Calculated properties

compound	system	theory	remark	result
crystalline GaAlAs₂ (P-4m2) with 6.8×10²⁰ cm⁻³ of Cd impurities at 6.25% Al-site occupancy	ordered-alloy model without spin-orbit coupling, periodic arrangement of neutral dopant atoms, undoped bulk r2SCAN cell dimensions	DFT (r2SCAN)	the same calculation in HSE06 missed its lab check	conductivity effective mass along c for the undoped host with rigid bands at the same hole concentration 0.482 m_0; conductivity effective mass perpendicular to c for the undoped host with rigid bands at the same hole concentration 0.485 m_0
GaN (P63mc) at a doping level of 1.2×10²¹ cm⁻³ (2.78% substitution of Ga by Hf)	non-SOC calculation, ordered array of neutral impurities, host at its undoped r2SCAN lattice constants	HSE06 on r2SCAN geometries	this method missed its lab check	m_opt,∥c (undoped host, RBA, matched electron concentration) 0.413 m_0; conductivity effective mass perpendicular to c (pristine host, rigid-band model, same electron density) 0.465 m_0
Te_P-doped InAlP₂ (P-4m2) at 6.25% site fraction, 1.4×10²¹ Te/cm³	ordered-alloy model without spin-orbit coupling, periodic arrangement of neutral dopant atoms, undoped bulk r2SCAN cell dimensions	DFT (r2SCAN)	the same calculation in HSE06 missed its lab check	m_opt,∥c (undoped host, RBA, matched electron concentration) 0.370 m_0; conductivity effective mass perpendicular to c (pristine host, rigid-band model, same electron density) 0.497 m_0
Zn₂SnO₄ (P₄₁₂₂) doped with 3.1×10^21 cm^-3 Ti on Zn sites (12.5% substitution)	periodic neutral impurity centers, 6 O in the first coordination shell, pristine r2SCAN lattice vectors, non-SOC calculation	DFT (r2SCAN)	the same calculation in HSE06 missed its lab check	m_opt,∥c (undoped host, RBA, matched electron concentration) 0.580 m_0; conductivity effective mass perpendicular to c (pristine host, rigid-band model, same electron density) 0.596 m_0
2H-WSe2 (P63/mmc) with P on 1% of the Se sites (3.2×10²⁰ cm⁻³)	bulk layered crystal, periodic array of neutral dopants, at the undoped r2SCAN+rVV10 lattice, no spin-orbit coupling	LAK on r2SCAN+rVV10 geometries	the same calculation in HSE06 missed its lab check	conductivity effective mass along c for the undoped host with rigid bands at the same hole concentration 0.886 m_0; conductivity effective mass perpendicular to c for the undoped host with rigid bands at the same hole concentration 0.801 m_0
crystalline Si₃Ge (P-4m2) with 7.5×10²⁰ cm⁻³ of Zn impurities at 6.25% Ge-site occupancy	ordered-alloy model without spin-orbit coupling, periodic arrangement of neutral dopant atoms, undoped bulk r2SCAN cell dimensions	TASK on r2SCAN geometries	the same calculation in HSE06 missed its lab check	conductivity effective mass along c for the undoped host with rigid bands at the same hole concentration 0.344 m_0; conductivity effective mass perpendicular to c for the undoped host with rigid bands at the same hole concentration 0.343 m_0
AlN (P63mc) with O on 2.78% of the N sites (1.3×10²¹ cm⁻³)	periodic array of neutral dopants, at the undoped r2SCAN lattice, no spin-orbit coupling	LAK on r2SCAN geometries	the same calculation in HSE06 missed its lab check	m_opt,∥c (undoped host, RBA, matched electron concentration) 0.460 m_0; conductivity effective mass perpendicular to c (pristine host, rigid-band model, same electron density) 0.524 m_0
Zn₂SnO₄ (P₄₁₂₂) doped with 3.1×10^21 cm^-3 Ga on Zn sites (12.5% substitution)	periodic neutral impurity centers of point group 2, first coordination shell of 6 O, pristine r2SCAN lattice vectors, non-SOC calculation	DFT (r2SCAN)	the same calculation in HSE06 missed its lab check; another form is close in energy, and other methods may prefer it	m_opt,∥c (undoped host, RBA, matched electron concentration) 0.580 m_0; conductivity effective mass perpendicular to c (pristine host, rigid-band model, same electron density) 0.596 m_0